Crystal  Space group  System  Theory  Remark  Result
gaseous Y(NH2)2  -  name: diamidoyttrium  binary-encounter-Bethe (BEB) theory on Hartree-Fock orbitals with an ωB97M-V threshold  not checked against measurements; Hartree-Fock's electronic state may differ from DFT's  maximum total EI cross section 10.7 Å²; peak position of the electron-impact ionization cross section 64 eV
diamond cubic Si  Fd-3m  interstitial molybdenum (Mo_i), charge +1, spin 1/2, about C3v symmetry, nucleus: Si with 4 Si at 2.35 to 2.46 Å and 1 Mo at 2.72 Å, 2.72 Å from the atom with the most spin, mean of 3 alike  r2SCAN on HSE06 geometries  sensitive to the k-mesh  Voronoi spin population of the atom 0.059 electrons
monoclinic HfO2  P2_1/c  fluorine-nitrogen pair (F_O–N_O), lowest-energy structure taken separately for each charge  r2SCAN meta-GGA  not checked against measurements  Ω_rel at q = 0 2.2 Å3; formation energy sensitivity to equibiaxial tensile strain in the (001) plane for the defect with charge 0, ∂E_form/∂ε -34 meV/%; dE_f/dε (uniaxial stress ∥ [100], tensile ε > 0, q = 0) -26 meV/%
zinc-blende AlP  F-43m  yttrium at the aluminum position (Y_Al), defect conc. 1E20/cm³, charge 0  HSE06 (partly with r2SCAN force constants) + T-matrix and Boltzmann transport  the same calculation in r2SCAN missed its lab check; from a small supercell, whose images affect the defect strongly  thermal conductivity (lattice part, 200 K) 58.6 W/(m K); thermal conductivity (lattice part, 400 K) 34.7 W/(m K); thermal conductivity (lattice part, 600 K) 24.9 W/(m K)
cleavage of the Ge–O bond by H2O2 (O–O bond retained) in water for the Ge(OH)2F-OGe(OH)3 cluster model of GeO2  -  3 additional explicit water molecules, 1 M etchant, associative mechanism  r2SCAN-D4/SMD//B3LYP-D4  this method missed its lab check  activation free energy at 25 °C (largest rise from the reactants or any earlier minimum) 27.0 kJ/mol; lg(k/s⁻¹) per bond from Eyring theory at 25 °C and c(etchant) = 1 mol/L 8.1
VSi2  P6_222  (11-20) face, outer planes as cut: V2Si2/Si2/VSi2/V2Si4 at depths of 0.0/0.1/1.2/2.3 Å  optB88-vdW//rev-vdW-DF2  not checked against measurements  surface energy γ 2.06 J m-2
wurtzite-type ZnO with sodium substituted on 4.17% and indium on 4.17% of the cation sites  -  zero external stress, random alloy modelled by one Zn44Na2In2O48 SQS  r2SCAN+rVV10  -  mean net Bader charge of Zn 1.29 e; mean net Bader charge of Na 0.85 e; mean net Bader charge of In 1.84 e; mean net Bader charge of O -1.29 e
low-density amorphous InGaZnO4 (4.75 g/cm³)  -  O atom (bonded to 1 Ga and 2 Zn at 1.80 to 2.10 Å), quenched structure 2, no defects  LAK on r2SCAN geometries  such values missed their lab check; a learned potential made the glass  C_Q (e²qQ/h) of ¹⁷O 4.21 MHz
bare Ir(111) slab  -  Ta atom (bonded to 5 N, and to 2 Ir of the surface) of intact adsorbed Ta(NMe2)5, coverage 0.98 × 10¹⁴ cm⁻²  PBEsol ΔSCF on r2SCAN+rVV10 geometries  its lab check passed, but had no case like this; partly dissociated, with a bond stretched by over 18%; its calibration, in a metal, may not carry over; less sure for a transition metal in a compound  tantalum 4f7/2 electron binding energy below the Fermi level after calibration against a single experimental peak 24.04 eV
gas-phase reaction InEt3 + H2S → InEt2(SH) + C2H6  -  -  transition-state theory on ωB97M(2)//PBE0-D3(BJ)  not checked against measurements; the barrier from the reactants' complex may be much higher  log10(k_obs/s⁻¹) under pseudo-first-order conditions, 100 Pa co-reactant, 200 °C -2.0; log10(k_obs/s⁻¹) under pseudo-first-order conditions, 100 Pa co-reactant, 300 °C -1.3; log10(k_obs/s⁻¹) under pseudo-first-order conditions, 100 Pa co-reactant, 400 °C -0.8
α-cristobalite SiO2(101) with 4.9 single silanols per nm²  -  etch step (*O)3Si(CH3) + HF(g) → (*O)2SiF(CH3) + *OH (HF breaking the Si-O back bond), 1.63 nm² cell  HSE06-D3(BJ)//r2SCAN+rVV10  r2SCAN+rVV10 missed its lab check on barriers  energy barrier from the adsorbed reactants to the transition state 1.64 eV; ΔETS vs. isolated reactants 1.05 eV; reverse barrier 0.48 eV
m-ZrO2 (P21/c) with Ge on 12.5% of cation sites, arranged so the dopants fill neighbouring cation planes in turn, the planes normal to the polar phase's b axis  -  σ = 0, Zr28Ge4O64 supercell  r2SCAN+rVV10  the monoclinic phase is strongly distorted  average transverse effective charge Z*T of Ge 4.32 e; average transverse effective charge Z*T of Zr 5.27 e; average transverse effective charge Z*T of O -2.57 e